DFT results

formula, space group, method, remark, result
RuO₂(101)/AlWO₄(201̄) junction, -, r²SCAN+rVV10, this method failed a lab check: work of separation, ideal work of separation (W_sep) 0.781 J m⁻²
AlInP₂(112) [zincblende (110)]/NiFe₂O₄(100) [spinel (110)] junction, -, r²SCAN+rVV10, -, ideal work of separation (W_sep) 1.78 J m⁻²; minimum atom–atom distance between film and substrate 1.77 Å; interface dipole potential -0.402 eV
R-3m AgInO2(01-12) on F-43m BAs(110), -, r²SCAN+rVV10 with HSE06 band edges, -, valence band lineup (film measured from the substrate) -1.33 eV; conduction band lineup (film measured from the substrate) -1.47 eV
P63/mmc Hf(0001) on R-3c Al2O3(0001), -, r²SCAN+rVV10 with HSE06 band edges, this method failed a lab check: a barrier's change between two metals on one substrate, n-type Schottky barrier 3.77 eV; p-type Schottky barrier 4.43 eV
P21/m TaSe3(001) on P-3m1 HfSe2(0001), -, r²SCAN+rVV10 with HSE06 band edges, this method failed a lab check: a barrier's change between two metals on one substrate, n-type Schottky barrier 0.686 eV; p-type Schottky barrier 0.313 eV
Zr₂Ru₅SiB₂, P4/mbm, r2SCAN, -, ρ_calc 9.38 g/cc; formation energy ΔEcp relative to the most competing phases -108 meV/atom; cohesive energy Ec 6.76 eV/atom; N(EF) 0.35 per eV per atom
Cd(0001)/Li₂O(111), -, r²SCAN+rVV10 with HSE06 band edges, this method failed a lab check: a barrier's change between two metals on one substrate, n-type Schottky barrier 4.43 eV; p-type Schottky barrier 2.23 eV
"Mg(0001)/RbTmO₂(0001), coincidence cell 3", -, r²SCAN+rVV10 with HSE06 band edges, this method failed a lab check: a barrier's change between two metals on one substrate; 4f levels left out, n-type Schottky barrier 4.34 eV; p-type Schottky barrier 0.778 eV
BaZrO₃(100) on Cu₂CdSiTe₄(001), -, r²SCAN+rVV10 with HSE06 band edges, -, valence band lineup (film measured from the substrate) -2.18 eV; conduction band lineup (film measured from the substrate) 1.36 eV
Lu₂WO₆(001)/Sr₂GeSe₄(010) junction, -, r²SCAN+rVV10, -, ideal work of separation (W_sep) 0.961 J m⁻²; minimum atom–atom distance between film and substrate 2.31 Å; interface dipole potential 0.940 eV
MnPt(101)/MnIr(101) junction, -, r²SCAN+rVV10, -, ideal work of separation (W_sep) 4.79 J m⁻²; minimum atom–atom distance between film and substrate 2.66 Å; V_CPD 0.102 eV
"Rb₂O(110)/Si(111) junction, coincidence cell 2", -, r²SCAN+rVV10, -, minimum atom–atom distance between film and substrate 1.65 Å
BaF₂(111) with a Be(0001) overlayer, -, r²SCAN+rVV10 with HSE06 band edges, -, n-type Schottky barrier 3.09 eV
YZn(100)/Ag₂ZnSiO₄(010), -, r²SCAN+rVV10 with HSE06 band edges, this method failed a lab check: a barrier's change between two metals on one substrate, n-type Schottky barrier 0.0937 eV; p-type Schottky barrier 2.08 eV
"I-42d MgSiAs2(001) on Fd-3m Ge(100), fit 2", -, r²SCAN+rVV10, -, minimum atom–atom distance between film and substrate 2.46 Å
Co₂FeSi(110)/Nb₃Si₂(110) junction, -, r²SCAN+rVV10, -, ideal work of separation (W_sep) 4.06 J m⁻²; minimum atom–atom distance between film and substrate 2.25 Å; V_CPD 0.328 eV
BeSnAsP, Cc, r2SCAN, -, minimal coincident interface area (MCIA) with 4H-SiC(0001) at 2% tolerance 205 Å²; strain ε of the best simple epitaxial fit to 4H-SiC(0001) 11.6 %
SnO(001) on Cu₂ZnSiTe₄(001), -, r²SCAN+rVV10 with HSE06 band edges, -, valence band lineup (film measured from the substrate) -0.239 eV; conduction band lineup (film measured from the substrate) -0.875 eV
Cu(111)/BaMg₂P₂(0001), -, r²SCAN+rVV10 with HSE06 band edges, this method failed a lab check: a barrier's change between two metals on one substrate, n-type Schottky barrier 0.353 eV; p-type Schottky barrier 1.40 eV
ThSe₂(100)/InSb(110) junction, -, r²SCAN+rVV10, -, ideal work of separation (W_sep) 0.256 J m⁻²; minimum atom–atom distance between film and substrate 2.59 Å; interface dipole potential 1.35 eV
"β-In0.5Al1.5O3/β-Ga1.75In0.25O3 heterostructure, strained to β-Ga1.75In0.25O3 (010)", -, a dielectric-dependent hybrid + spin-orbit coupling, -, conduction band lineup (second layer measured from the first layer) -1.05 eV; calculated bandgap of the first layer 5.97 eV; calculated bandgap of the second layer 4.75 eV
Ca₂Al₂O₅(010) on ferroelectric orthorhombic HfO₂(110), -, r²SCAN+rVV10 with HSE06 band edges, -, valence band lineup (film measured from the substrate) 0.593 eV; conduction band lineup (film measured from the substrate) -0.159 eV
Pb(110)/Sr₂GeSe₄(100) junction, -, r²SCAN+rVV10, -, minimum atom–atom distance between film and substrate 2.95 Å; interface dipole potential 0.826 eV
"Pnma ScAlO3(100) on P42/nmc HfO2(100), fit 2", -, r²SCAN+rVV10, -, ideal work of separation (W_sep) 2.27 J m⁻²; minimum atom–atom distance between film and substrate 1.99 Å; interface dipole potential -0.0492 eV